Compound & Space group & Case & Theory & Remark & Result \\
\hline
w-InN & - & titanium substitutional on indium (Ti_In), Δμi = 0 for all elements, relative to the elemental phases & rev-vdW-DF2 with HSE06 band edges & an unsure finite-size correction; not checked against measurements & formation energy with Fermi level in mid gap -4.55 eV; most stable charge with Fermi level in mid gap 1 e \\
hafnon (HfSiO4) & - & germanium substitutional on hafnium (Ge_Hf), Δμi = 0 for all elements, relative to the elemental phases & rev-vdW-DF2 with HSE06 band edges & not checked against measurements & formation energy with Fermi level in mid gap 8.36 eV; most stable charge with Fermi level in mid gap 0.00 e \\
B4C & Cm, #8 & nickel interstitial defect (Ni_i), Δμi = 0 for all elements, relative to the elemental phases & r²SCAN with HSE06 band edges & a lower state may be missing; not checked against measurements & formation energy with Fermi level in mid gap 2.66 eV; most stable charge with Fermi level in mid gap 0.00 e \\
anatase TiO2 & I41/amd & Y on Ti's site, with the pure elements as reservoirs & rev-vdW-DF2 with HSE06 band edges & not checked against measurements & formation energy with Fermi level in mid gap 1.29 eV; most stable charge with Fermi level in mid gap -1 e \\
cubic Sc2O3 & - & lanthanum substitutional on scandium (La_Sc), 8a site, 6-fold coordinated by O, average neighbour distance 2.12 Å, with elemental reservoirs & HSE06 hybrid DFT & a hybrid suits this metal reservoir poorly; not checked against measurements & formation energy with Fermi level in mid gap 1.85 eV; most stable charge with Fermi level in mid gap 0.00 e; formation energy with Fermi level at valence band top (charge +1) 1.40 eV; formation energy with Fermi level at valence band top (charge 0) 1.85 eV \\
ferroelectric LiTaO3 & R3c & B on Ta's site, with the pure elements as reservoirs & rev-vdW-DF2 with HSE06 band edges & not checked against measurements & formation energy with Fermi level in mid gap 5.31 eV; most stable charge with Fermi level in mid gap -2 e \\
zinc blende AlSb & - & zirconium substitutional on aluminum (Zr_Al), Δμi = 0 for all elements, relative to the elemental phases & rev-vdW-DF2 with HSE06 band edges & not checked against measurements & formation energy with Fermi level in mid gap 1.47 eV; most stable charge with Fermi level in mid gap 1 e \\
C40 MoSi2 & - & iron interstitial defect (Fe_i), Δμi = 0 for all elements, relative to the elemental phases & HSE06 hybrid DFT & an unsure finite-size correction; a lower state may be missing; a hybrid suits this metal reservoir poorly; not checked against measurements & formation energy with Fermi level in mid gap 3.84 eV; most stable charge with Fermi level in mid gap -2 e; formation energy with Fermi level at valence band top (charge -1) 4.16 eV; formation energy with Fermi level at valence band top (charge -2) 4.38 eV \\
zinc blende ZnSe & F-43m, #216 & carbon substitutional on zinc (C_Zn), Δμi = 0 for all elements, relative to the elemental phases & rev-vdW-DF2 with HSE06 band edges & not checked against measurements & formation energy with Fermi level in mid gap 6.02 eV; most stable charge with Fermi level in mid gap 0.00 e \\
2H-MoS2 & P63/mmc & Ga on Mo's site, with the pure elements as reservoirs & HSE06 hybrid DFT & a hybrid suits this metal reservoir poorly; not checked against measurements & formation energy with Fermi level in mid gap 4.59 eV; most stable charge with Fermi level in mid gap -1 e; formation energy with Fermi level at valence band top (charge 0) 4.89 eV; formation energy with Fermi level at valence band top (charge -1) 5.32 eV \\
2H-WSe2 & P6_3/mmc, #194 & molybdenum substitutional on tungsten (Mo_W), Δμi = 0 for all elements, relative to the elemental phases & rev-vdW-DF2 with HSE06 band edges & not checked against measurements & formation energy with Fermi level in mid gap -0.41 eV; most stable charge with Fermi level in mid gap 0.00 e \\
β-Ga2O3 & C2/m, #12 & silicon substitutional on gallium (Si_Ga), Wyckoff position 4i, 4-fold coordinated by O at 1.85 Å on average, Δμi = 0 for all elements (elemental references) & HSE06 hybrid DFT & not checked against measurements & formation energy with Fermi level in mid gap -3.32 eV; most stable charge with Fermi level in mid gap 1 e; formation energy with Fermi level at valence band top (charge +1) -5.44 eV \\